Relaxed structures from a DFT study of these cases:
- tetrakis(dimethylamido)hafnium adsorbed on a full inhibitor layer of butanethiol (bound by BuSH → C4H9S* + ½ H2; 5.0 per nm²) on Mo(110), with half a layer of O in threefold hollows (2×1)
- the reaction [C4H9S]* + Hf(NMe2)4 → NMe2* + [C4H9S]Hf(NMe2)3 (Hf(NMe2)4 = tetrakis(dimethylamido)hafnium) at a full inhibitor layer of butanethiol (bound by BuSH → C4H9S* + ½ H2; 5.0 per nm²) on Mo(110), with half a layer of O in threefold hollows (2×1)
- the reaction Hf(NMe2)4 → C8H23HfN4* + H* (by C-H scission, on the surface's metal atoms; Hf(NMe2)4 = tetrakis(dimethylamido)hafnium) at a full inhibitor layer of butanethiol (bound by BuSH → C4H9S* + ½ H2; 5.0 per nm²) on Mo(110), with half a layer of O in threefold hollows (2×1)
- the reaction Hf(NMe2)4 → HfC6H18N3* + C2H6N* (Hf(NMe2)4 = tetrakis(dimethylamido)hafnium) at a full inhibitor layer of butanethiol (bound by BuSH → C4H9S* + ½ H2; 5.0 per nm²) on Mo(110), with half a layer of O in threefold hollows (2×1)
- tetrakis(dimethylamido)hafnium adsorbed on a full inhibitor layer of butanethiol (bound by BuSH → C4H9S* + ½ H2; 5.0 per nm²), less one molecule per cell, on Mo(110), with half a layer of O in threefold hollows (2×1)
- the reaction Hf(NMe2)4 → C8H23HfN4* + H* (by C-H scission, on the surface's metal atoms; Hf(NMe2)4 = tetrakis(dimethylamido)hafnium) at a full inhibitor layer of butanethiol (bound by BuSH → C4H9S* + ½ H2; 5.0 per nm²), less one molecule per cell, on Mo(110), with half a layer of O in threefold hollows (2×1)
- the reaction Hf(NMe2)4 → HfC6H18N3* + C2H6N* (Hf(NMe2)4 = tetrakis(dimethylamido)hafnium) at a full inhibitor layer of butanethiol (bound by BuSH → C4H9S* + ½ H2; 5.0 per nm²), less one molecule per cell, on Mo(110), with half a layer of O in threefold hollows (2×1)
- the reaction [C4H9S]* + Hf(NMe2)4 → NMe2* + [C4H9S]Hf(NMe2)3 (Hf(NMe2)4 = tetrakis(dimethylamido)hafnium) at a full inhibitor layer of butanethiol (bound by BuSH → C4H9S* + ½ H2; 5.0 per nm²), less one molecule per cell, on Mo(110), with half a layer of O in threefold hollows (2×1)

They can include metastable forms and reference structures, such as a clean host or a free molecule. Learned potentials proposed many of the starting structures, and made any amorphous part.

A slab (C40H96HfMo104N4O13S8), relaxed in r2SCAN+rVV10 with the first 52 atoms held:
266
Lattice="13.7045 0 0 -5.4097 13.2607 0 0 0 32.5" pbc="T T F"
Mo 2.164 0.51 6
Mo 9.016 0.51 6
Mo -0.361 1.53 6
Mo 6.492 1.53 6
Mo 3.967 2.55 6
Mo 10.819 2.55 6
Mo 1.443 3.57 6
Mo 8.295 3.57 6
Mo -1.082 4.59 6
Mo 5.77 4.59 6
Mo 3.246 5.61 6
Mo 10.098 5.61 6
Mo 0.721 6.63 6
Mo 7.573 6.63 6
Mo -1.803 7.65 6
Mo 5.049 7.65 6
Mo 2.525 8.671 6
Mo 9.377 8.671 6
Mo 0 9.691 6
Mo 6.852 9.691 6
Mo -2.525 10.711 6
Mo 4.328 10.711 6
Mo 1.803 11.731 6
Mo 8.655 11.731 6
Mo -0.721 12.751 6
Mo 6.131 12.751 6
Mo 0 0 8.223
Mo 6.852 0 8.223
Mo 4.328 1.02 8.223
Mo 11.18 1.02 8.223
Mo 1.803 2.04 8.223
Mo 8.655 2.04 8.223
Mo -0.721 3.06 8.223
Mo 6.131 3.06 8.223
Mo 3.606 4.08 8.223
Mo 10.459 4.08 8.223
Mo 1.082 5.1 8.223
Mo 7.934 5.1 8.223
Mo -1.443 6.12 8.223
Mo 5.41 6.12 8.223
Mo 2.885 7.14 8.223
Mo 9.737 7.14 8.223
Mo 0.361 8.161 8.223
Mo 7.213 8.161 8.223
Mo -2.164 9.181 8.223
Mo 4.688 9.181 8.223
Mo 2.164 10.201 8.223
Mo 9.016 10.201 8.223
Mo -0.361 11.221 8.223
Mo 6.492 11.221 8.223
Mo -2.885 12.241 8.223
Mo 3.967 12.241 8.223
Mo 2.187 0.493 10.418
Mo 9.037 0.53 10.449
Mo -0.349 1.531 10.429
Mo 1.468 3.542 10.442
Mo 8.326 3.575 10.424
Mo 5.773 4.589 10.415
Mo 3.272 5.612 10.426
Mo 0.73 6.614 10.423
Mo 6.876 9.696 10.43
Mo 4.347 10.715 10.43
Mo 1.823 11.733 10.415
Mo 8.679 11.73 10.433
Mo -0.711 12.735 10.436
Mo 6.515 1.525 10.469
Mo 3.984 2.549 10.469
Mo 10.834 2.559 10.462
Mo -1.061 4.592 10.491
Mo 10.144 5.628 10.484
Mo 7.578 6.624 10.466
Mo -1.805 7.638 10.456
Mo 5.07 7.668 10.458
Mo 2.548 8.67 10.469
Mo 9.383 8.673 10.457
Mo 0.01 9.671 10.458
Mo -2.515 10.704 10.497
Mo 6.153 12.761 10.5
Mo 6.853 0.03 12.637
Mo 1.805 2.052 12.622
Mo 7.903 5.112 12.609
Mo 0.364 8.242 12.609
Mo 2.249 10.257 12.648
Mo 6.492 11.268 12.649
Mo 0.199 0.013 12.667
Mo 4.332 1.042 12.696
Mo 11.314 1.055 12.713
Mo 8.759 2.046 12.687
Mo -0.701 3.146 12.696
Mo 6.27 3.105 12.664
Mo 3.713 4.089 12.65
Mo 1.27 5.155 12.654
Mo 5.382 6.128 12.695
Mo 9.839 7.131 12.66
Mo 2.884 7.18 12.654
Mo 7.269 8.187 12.728
Mo -2.161 9.199 12.705
Mo 4.866 9.224 12.651
Mo -0.178 11.273 12.686
Mo -2.806 12.244 12.685
Mo 3.951 12.272 12.7
Mo 10.444 4.081 12.754
Mo 8.95 10.189 12.757
Mo -1.254 6.171 12.86
O 6.002 1.459 13.807
O 3.345 2.434 13.817
O 0.995 3.49 13.78
O 9.409 5.503 13.825
O 7.02 6.503 13.803
O 4.484 7.595 13.828
O 1.957 8.597 13.77
O -0.507 9.609 13.827
O -3.114 10.633 13.828
O 5.581 12.668 13.812
O 8.376 0.393 13.861
O -1.636 4.475 13.907
O 8.064 11.67 13.859
S 13 1.334 14.539
S -1.216 12.576 14.549
S 5.199 4.478 14.555
S -2.442 7.444 14.582
S 3.708 10.678 14.552
S 9.9 2.683 14.728
S 0.546 6.258 14.714
S 8.395 8.862 14.778
H 7.619 2.761 15.535
H 6.14 9.506 15.456
H 1.497 10.37 15.492
H 3.045 4.075 15.58
H 8.436 4.331 15.67
C 8.54 3.257 15.846
H 0.429 4.094 15.774
H 6.148 13.165 15.799
C 7.117 9.501 15.944
C 2.406 10.847 15.86
H -2.799 11.327 15.857
H 2.25 11.924 15.933
C 4.052 4.203 15.982
H 10.814 5.548 15.962
H 9.484 6.72 16.012
C 12.33 0.614 16.096
H 4.649 2.145 16.116
C 0.127 5.096 16.084
C 10.567 6.607 16.075
C -1.987 12.001 16.134
H -0.957 5.095 16.19
H 7.13 6.741 16.151
H 7.4 10.533 16.157
H 3.606 8.388 16.275
H 8.545 12.491 16.294
H 7.103 0.849 16.481
H 5.534 7.315 16.516
H -0.588 10.422 16.481
H 11.87 1.456 16.62
H 4.099 5.127 16.565
H -2.392 12.903 16.601
H 1.931 8.327 16.744
C 4.483 2.993 16.788
H 9.553 0.914 16.941
C 6.542 7.226 16.937
C 8.005 13.211 16.919
C -0.95 11.315 17.004
C 2.913 8.69 17.07
H -0.084 11.974 17.145
H 1.907 5.48 17.23
C 7.093 8.627 17.192
C 2.871 10.21 17.152
H 0.445 0.691 17.26
H 2.526 2.293 17.297
C 8.897 2.938 17.288
H 5.442 3.201 17.278
C -2.569 7.229 17.331
H -1.474 7.218 17.298
C 0.821 5.542 17.359
H -2.864 8.284 17.369
H 3.856 10.606 17.431
C 7.478 0.839 17.509
H 9.883 3.358 17.511
C 8.871 1.445 17.614
H 0.604 6.597 17.561
H 8.104 8.561 17.617
H 6.625 11.796 17.749
C 3.424 2.634 17.827
H 8.181 3.463 17.937
H 6.476 9.133 17.948
H 2.177 10.514 17.947
H 2.069 13.063 17.856
H 6.072 5.377 17.975
H 6.767 1.39 18.13
C 7.383 12.497 18.117
C 6.519 6.353 18.183
H -2.373 10.256 18.222
H 4.277 0.692 18.285
H 3.383 6.969 18.316
H 8.905 10.977 18.349
H 3.13 3.534 18.377
H 0.596 3.646 18.361
C 3.305 8.055 18.394
C -1.516 10.921 18.366
H 10.905 5.448 18.516
H 9.251 1.298 18.632
C 0.391 4.705 18.558
H 7.529 6.17 18.559
C 10.647 6.511 18.584
H 9.554 6.555 18.618
H -0.695 4.786 18.672
H 4.273 8.431 18.736
H 6.84 13.219 18.739
C 3.897 1.572 18.81
H -0.082 9.34 18.754
C 8.413 11.749 18.948
H -1.903 11.811 18.875
H 5.948 6.815 18.992
H 11.611 2.82 19.052
H 2.571 8.28 19.173
C -0.47 10.24 19.24
H -4.513 12.426 19.312
H 4.709 1.953 19.435
H 0.374 10.909 19.424
H 3.09 1.25 19.473
H 4.41 12.065 19.498
H 5.59 10.752 19.581
H 2.157 5.028 19.783
C 1.072 5.139 19.849
H -1.383 7.066 19.843
H 7.957 11.267 19.816
H -0.288 1.402 19.929
C -2.475 7.109 19.857
H 10.163 3.083 20.035
H -2.761 8.159 19.958
H 6.618 0.102 20.127
C 11.237 2.885 20.088
H 0.869 6.192 20.063
C 4.765 11.236 20.126
H -0.88 9.948 20.209
H 3.944 10.505 20.19
H 11.72 3.762 20.548
H 7.377 2.527 20.555
H 0.727 4.551 20.701
H 10.885 6.58 20.747
N 11.51 1.674 20.825
C 12.936 1.433 20.921
H 2.147 12.073 20.896
C 1.755 13.083 21.039
N 8.237 0.745 21.33
H 13.141 0.476 21.412
N 5.175 11.708 21.433
C 7.763 2.104 21.496
H -0.262 2.223 21.498
Hf 10.199 0.413 21.771
H 8.573 2.761 21.838
H 6.586 10.178 21.812
H 1.018 13.044 21.856
H 6.959 2.17 22.244
C 5.693 10.644 22.259
H 4.952 9.842 22.4
H 5.968 11.028 23.242
H 12.289 1.753 23.736
N 10.495 0.671 23.763
H 3.289 12.907 24.146
C 11.566 1.356 24.45
C 9.506 0.151 24.687
H 12.101 0.684 25.138
H 11.19 2.199 25.05
H 9.051 0.949 25.293
H 4.537 12.682 25.382

A slab (C40H96HfMo104N4O13S8), relaxed in r2SCAN+rVV10 with the first 52 atoms held:
266
Lattice="13.7045 0 0 -5.4097 13.2607 0 0 0 32.5" pbc="T T F"
Mo 2.164 0.51 6
Mo 9.016 0.51 6
Mo -0.361 1.53 6
Mo 6.492 1.53 6
Mo 3.967 2.55 6
Mo 10.819 2.55 6
Mo 1.443 3.57 6
Mo 8.295 3.57 6
Mo -1.082 4.59 6
Mo 5.77 4.59 6
Mo 3.246 5.61 6
Mo 10.098 5.61 6
Mo 0.721 6.63 6
Mo 7.573 6.63 6
Mo -1.803 7.65 6
Mo 5.049 7.65 6
Mo 2.525 8.671 6
Mo 9.377 8.671 6
Mo 0 9.691 6
Mo 6.852 9.691 6
Mo -2.525 10.711 6
Mo 4.328 10.711 6
Mo 1.803 11.731 6
Mo 8.655 11.731 6
Mo -0.721 12.751 6
Mo 6.131 12.751 6
Mo 0 0 8.223
Mo 6.852 0 8.223
Mo 4.328 1.02 8.223
Mo 11.18 1.02 8.223
Mo 1.803 2.04 8.223
Mo 8.655 2.04 8.223
Mo -0.721 3.06 8.223
Mo 6.131 3.06 8.223
Mo 3.606 4.08 8.223
Mo 10.459 4.08 8.223
Mo 1.082 5.1 8.223
Mo 7.934 5.1 8.223
Mo -1.443 6.12 8.223
Mo 5.41 6.12 8.223
Mo 2.885 7.14 8.223
Mo 9.737 7.14 8.223
Mo 0.361 8.161 8.223
Mo 7.213 8.161 8.223
Mo -2.164 9.181 8.223
Mo 4.688 9.181 8.223
Mo 2.164 10.201 8.223
Mo 9.016 10.201 8.223
Mo -0.361 11.221 8.223
Mo 6.492 11.221 8.223
Mo -2.885 12.241 8.223
Mo 3.967 12.241 8.223
Mo 2.181 0.488 10.418
Mo -0.35 1.532 10.43
Mo 1.469 3.54 10.442
Mo 8.328 3.577 10.426
Mo 5.776 4.586 10.418
Mo 3.272 5.608 10.426
Mo 0.732 6.61 10.422
Mo 0.011 9.667 10.449
Mo 6.874 9.697 10.427
Mo 4.345 10.717 10.429
Mo 1.823 11.734 10.413
Mo 8.68 11.729 10.433
Mo -0.713 12.736 10.427
Mo 9.038 0.531 10.454
Mo 6.52 1.524 10.46
Mo 3.986 2.539 10.48
Mo 10.832 2.558 10.465
Mo -1.06 4.589 10.496
Mo 10.144 5.629 10.485
Mo 7.579 6.624 10.465
Mo -1.807 7.639 10.455
Mo 5.07 7.669 10.457
Mo 2.548 8.669 10.465
Mo 9.386 8.675 10.457
Mo -2.512 10.708 10.5
Mo 6.152 12.762 10.502
Mo 6.842 0.034 12.636
Mo 1.799 2.047 12.629
Mo 7.909 5.12 12.615
Mo 2.887 7.183 12.649
Mo 0.364 8.243 12.599
Mo 4.858 9.234 12.647
Mo 2.246 10.26 12.643
Mo 6.483 11.272 12.643
Mo 0.193 0.024 12.663
Mo 4.329 1.066 12.657
Mo 11.318 1.055 12.732
Mo 8.754 2.051 12.691
Mo -0.7 3.149 12.687
Mo 6.282 3.116 12.667
Mo 3.704 4.1 12.66
Mo 1.276 5.157 12.66
Mo 5.385 6.134 12.691
Mo 9.835 7.129 12.66
Mo 7.275 8.191 12.721
Mo -2.16 9.203 12.708
Mo 8.95 10.198 12.75
Mo -0.189 11.288 12.668
Mo -2.787 12.246 12.712
Mo 3.943 12.274 12.703
Mo 10.445 4.08 12.76
Mo -1.257 6.177 12.858
O 5.975 1.452 13.8
O 3.354 2.427 13.812
O 0.991 3.487 13.782
O 9.412 5.503 13.84
O 7.018 6.514 13.802
O 4.489 7.601 13.823
O 1.958 8.593 13.761
O -0.495 9.619 13.814
O -3.124 10.636 13.838
O 8.059 11.671 13.845
O 5.572 12.66 13.819
O 8.365 0.402 13.86
O -1.632 4.475 13.902
S 5.221 4.466 14.533
S 13.004 1.303 14.561
S -2.446 7.466 14.564
S 3.687 10.678 14.563
S -1.167 12.485 14.612
S 9.927 2.666 14.729
S 0.535 6.264 14.71
S 8.377 8.87 14.782
H 6.058 9.315 15.394
H 1.456 10.297 15.457
H 7.659 2.695 15.557
H 8.431 4.291 15.649
H 3.204 3.896 15.707
H -1.38 10.389 15.735
H 0.327 4.095 15.754
C 2.346 10.799 15.842
H 6.222 13.046 15.829
C 8.565 3.226 15.852
C 7.017 9.428 15.901
H 2.161 11.871 15.916
C 4.22 4.101 16.042
H 10.815 5.648 16.047
C -1.629 11.406 16.045
H 8.567 12.229 16.045
C 12.445 0.455 16.107
H 4.933 2.082 16.09
C 0.098 5.111 16.081
C 10.592 6.716 16.113
H 9.51 6.849 16.075
H 7.184 10.491 16.08
H -0.98 5.176 16.225
H 7.193 6.688 16.189
H -2.711 11.475 16.168
H 3.728 8.423 16.303
H 7.258 0.798 16.519
H 5.565 7.173 16.55
H 4.24 5.022 16.633
H 12.062 1.261 16.741
H 2.036 8.231 16.655
C 8.201 12.986 16.746
C 4.836 2.928 16.78
H 0.73 0.421 16.915
H 2.783 1.119 16.873
H 9.711 0.97 17.02
C 6.579 7.157 16.965
C 2.963 8.662 17.05
H 0.187 12.005 17.036
H 2.015 2.679 17.092
H 5.848 3.197 17.097
C 2.804 10.174 17.142
H 1.93 5.328 17.188
H -1.39 7.341 17.239
C 7.041 8.597 17.178
C 8.933 2.957 17.302
C 0.859 5.504 17.335
C -2.483 7.4 17.308
H -2.733 8.467 17.283
C -0.864 11.834 17.284
C 7.636 0.778 17.546
H 9.896 3.433 17.519
H 0.754 6.579 17.522
H 3.745 10.635 17.466
C 2.648 1.938 17.585
H 8.05 8.608 17.61
C 8.984 1.474 17.667
H -1.249 12.791 17.652
H 2.306 12.992 17.846
H 8.189 3.462 17.933
H 6.387 9.088 17.913
H 2.059 10.416 17.913
H 9.248 10.712 17.906
H 6.932 11.696 17.927
C 4 2.51 17.986
H 6.222 5.318 18.068
H -0.456 9.867 18.054
C 7.818 12.327 18.068
H 6.888 1.247 18.19
C 6.617 6.324 18.239
H 3.461 6.962 18.318
H 0.386 3.663 18.355
C 3.314 8.042 18.393
C -0.952 10.785 18.39
H 2.1 1.557 18.451
H 4.559 1.752 18.547
C 0.37 4.739 18.56
H 10.93 5.708 18.606
H 7.639 6.211 18.61
C 10.759 6.791 18.628
H -2.001 10.518 18.557
C 8.966 11.492 18.619
H 9.359 1.378 18.693
H 3.872 3.36 18.667
H -0.68 4.995 18.74
H 9.676 6.924 18.725
H 4.233 8.475 18.797
H -3.855 12.114 18.791
H 7.528 13.094 18.795
H 6.025 6.78 19.037
H 11.424 3.141 19.097
H 2.52 8.219 19.126
H 4.649 11.748 19.205
H 8.706 11.007 19.563
H 0.708 11.569 19.552
H 11.917 1.562 19.728
H 2.241 4.766 19.655
C -0.336 11.276 19.693
C 1.195 5.045 19.802
H -1.155 7.274 19.75
C -2.238 7.408 19.826
H 3.11 12.366 19.828
H -2.433 8.482 19.884
C 11.693 2.592 20.012
H 1.173 6.113 20.033
C 4.034 11.858 20.112
H -0.872 12.154 20.065
H 6.201 2.106 20.172
H 7.693 3.051 20.27
H -1.091 3.051 20.401
H 9.888 4.555 20.534
H -0.367 10.51 20.471
H 3.774 10.842 20.451
H 0.826 4.507 20.677
H -2.567 6.957 20.764
H 6.629 11.751 20.757
C 6.96 2.501 20.864
N 10.631 2.619 20.987
N 4.73 12.607 21.134
C 10.269 3.965 21.382
H 6.445 3.221 21.521
N 7.597 1.441 21.613
C 5.92 11.91 21.583
H 5.896 0.186 21.703
H 11.123 4.512 21.81
Hf 9.597 1.149 21.911
H 5.677 10.92 21.998
H 9.478 3.95 22.144
C 6.629 0.669 22.365
H 6.434 12.481 22.361
H 1.711 13.133 22.935
H 6.069 1.289 23.082
N 10.113 1.108 23.887
H 11.235 2.877 23.98
H 3.717 12.528 24.141
C 10.895 2.069 24.631
C 9.669 0.016 24.728
H 11.788 1.605 25.079
H 5.109 12.76 25.2
H 9.002 0.354 25.535
H 10.32 2.519 25.455

A slab (C32H72Mo104O13S8), relaxed in r2SCAN+rVV10 with the first 52 atoms held:
229
Lattice="13.7045 0 0 -5.4097 13.2607 0 0 0 27.5" pbc="T T F"
Mo 2.164 0.51 6
Mo 9.016 0.51 6
Mo -0.361 1.53 6
Mo 6.492 1.53 6
Mo 3.967 2.55 6
Mo 10.819 2.55 6
Mo 1.443 3.57 6
Mo 8.295 3.57 6
Mo -1.082 4.59 6
Mo 5.77 4.59 6
Mo 3.246 5.61 6
Mo 10.098 5.61 6
Mo 0.721 6.63 6
Mo 7.573 6.63 6
Mo -1.803 7.65 6
Mo 5.049 7.65 6
Mo 2.525 8.671 6
Mo 9.377 8.671 6
Mo 0 9.691 6
Mo 6.852 9.691 6
Mo -2.525 10.711 6
Mo 4.328 10.711 6
Mo 1.803 11.731 6
Mo 8.655 11.731 6
Mo -0.721 12.751 6
Mo 6.131 12.751 6
Mo 0 0 8.223
Mo 6.852 0 8.223
Mo 4.328 1.02 8.223
Mo 11.18 1.02 8.223
Mo 1.803 2.04 8.223
Mo 8.655 2.04 8.223
Mo -0.721 3.06 8.223
Mo 6.131 3.06 8.223
Mo 3.606 4.08 8.223
Mo 10.459 4.08 8.223
Mo 1.082 5.1 8.223
Mo 7.934 5.1 8.223
Mo -1.443 6.12 8.223
Mo 5.41 6.12 8.223
Mo 2.885 7.14 8.223
Mo 9.737 7.14 8.223
Mo 0.361 8.161 8.223
Mo 7.213 8.161 8.223
Mo -2.164 9.181 8.223
Mo 4.688 9.181 8.223
Mo 2.164 10.201 8.223
Mo 9.016 10.201 8.223
Mo -0.361 11.221 8.223
Mo 6.492 11.221 8.223
Mo -2.885 12.241 8.223
Mo 3.967 12.241 8.223
Mo 2.197 0.497 10.424
Mo -0.358 1.532 10.418
Mo 6.495 1.516 10.449
Mo 1.474 3.549 10.441
Mo 8.312 3.565 10.42
Mo 5.769 4.589 10.415
Mo 3.267 5.608 10.417
Mo 0.731 6.626 10.442
Mo 2.55 8.655 10.444
Mo 6.892 9.689 10.425
Mo 4.35 10.713 10.403
Mo 1.815 11.723 10.41
Mo 8.687 11.722 10.429
Mo 9.049 0.509 10.479
Mo 10.831 2.548 10.468
Mo 3.995 2.56 10.468
Mo -1.057 4.588 10.499
Mo 10.138 5.619 10.48
Mo 7.579 6.614 10.457
Mo -1.794 7.638 10.462
Mo 5.075 7.657 10.462
Mo 9.376 8.667 10.45
Mo 0.02 9.689 10.503
Mo -2.522 10.705 10.489
Mo -0.726 12.74 10.456
Mo 6.16 12.758 10.498
Mo 0.148 0.042 12.639
Mo 6.842 0.038 12.646
Mo 1.784 2.066 12.609
Mo 7.886 5.115 12.621
Mo 9.805 7.117 12.647
Mo 0.4 8.25 12.642
Mo 4.821 9.245 12.578
Mo 6.463 11.276 12.642
Mo 3.963 12.276 12.638
Mo 4.311 1.005 12.746
Mo 8.719 2.078 12.652
Mo 6.258 3.105 12.667
Mo -0.709 3.164 12.659
Mo 3.722 4.108 12.677
Mo 10.445 4.101 12.736
Mo 1.285 5.171 12.668
Mo 5.384 6.163 12.672
Mo 2.891 7.202 12.651
Mo 7.317 8.189 12.737
Mo -2.191 9.181 12.698
Mo 2.342 10.284 12.665
Mo -0.234 11.244 12.712
Mo -2.805 12.243 12.722
Mo 11.332 1.091 12.802
Mo 8.943 10.184 12.762
Mo -1.258 6.181 12.863
O 8.451 0.415 13.778
O 6 1.466 13.83
O 3.308 2.47 13.806
O 0.964 3.487 13.771
O 9.392 5.484 13.835
O 7.001 6.506 13.812
O 4.52 7.672 13.794
O 2.038 8.607 13.805
O -0.582 9.584 13.814
O -3.119 10.609 13.85
O 8.08 11.7 13.825
O -1.639 4.477 13.896
O 5.509 12.583 13.858
S 13.024 1.27 14.594
S 10.057 2.549 14.629
S 5.281 4.35 14.601
S -2.493 7.453 14.554
S 1.423 11.457 14.596
S 0.515 6.27 14.704
S -1.579 12.886 14.742
S 8.241 8.956 14.863
H 6.554 10.631 15.317
H 7.767 2.246 15.424
H 5.899 8.982 15.412
H 1.563 0.02 15.497
H 0.342 4.077 15.687
C 6.739 9.622 15.697
H 4.839 2.367 15.838
C 2.543 0.243 15.919
H 2.667 1.328 15.945
C 8.708 2.523 15.903
H 1.198 9.477 15.897
H 11.434 0.132 15.999
C 4.58 3.411 16.03
H 3.495 3.513 15.979
H 10.778 5.604 15.985
H -0.277 10.457 15.972
C 0.81 10.488 16.04
H 7.606 12.599 15.994
C 12.507 0.303 16.074
C 0.14 5.08 16.064
C 10.588 6.674 16.103
H 9.51 6.841 16.118
H 8.641 3.554 16.262
H -0.925 5.151 16.281
H 9.159 0.54 16.562
H -2.511 10.786 16.693
H -4.153 11.337 16.806
C 9.065 1.54 17.002
H 2.052 5.421 16.995
H -1.319 7.242 17.14
C 6.876 9.644 17.211
C 12.899 1.067 17.323
H 0.26 1.317 17.284
C 5.137 3.906 17.35
H 6.232 3.877 17.331
C 0.991 5.425 17.273
C -2.404 7.287 17.292
C 1.28 11.155 17.319
H 2.373 11.249 17.31
C -3.179 11.401 17.306
C -2.714 12.853 17.281
H 10.04 1.798 17.432
H 12.367 2.026 17.351
H -2.656 8.35 17.352
H 0.877 12.172 17.352
H 4.856 4.954 17.507
H 4.75 9.57 17.519
H 7.729 10.266 17.503
H 5.409 11.193 17.47
H 0.769 6.443 17.608
H 7.083 8.633 17.58
H -1.675 12.926 17.626
H 7.049 1.219 17.659
H 1.593 8.446 17.907
C 5.597 10.181 17.851
H 2.095 0.17 17.998
C 8.007 1.518 18.099
H 1.061 3.447 18.117
H 4.904 2.006 18.332
C 0.762 4.455 18.428
H 7.868 2.534 18.486
C 4.616 3.049 18.502
H 3.52 3.065 18.493
H 11.114 5.509 18.487
H -0.228 10.141 18.468
H 7.729 12.57 18.528
H 11.542 0.02 18.625
C 12.609 0.267 18.588
H -0.31 4.396 18.649
C 10.941 6.586 18.598
C 0.838 10.378 18.561
H -3.639 9.822 18.732
C -3.279 10.852 18.721
H 9.869 6.705 18.793
C 1.635 9.099 18.78
H 3.134 12.826 18.878
H 2.688 9.324 18.968
C 8.375 0.582 19.242
H -2.309 10.874 19.225
H -3.971 11.449 19.324
C 5.662 10.2 19.372
H 0.936 11.023 19.44
H 2.592 4.966 19.471
H -0.883 6.97 19.595
H 1.257 8.536 19.636
H 9.293 0.912 19.736
C 1.525 4.865 19.681
H 6.512 10.792 19.721
H 0.38 1.239 19.845
C -1.951 7.118 19.771
H 5.777 9.189 19.771
H 4.757 10.631 19.807
C 13.015 1.01 19.852
H 12.478 1.959 19.938
H 6.218 3.439 19.912
C 5.129 3.51 19.86
H -2.115 8.19 19.908
H 7.586 0.541 19.997
H 4.859 4.552 20.049
H 1.173 5.83 20.053
H 1.409 4.134 20.484
H 12.804 0.424 20.749
H 4.715 2.907 20.67
H -2.21 6.616 20.705
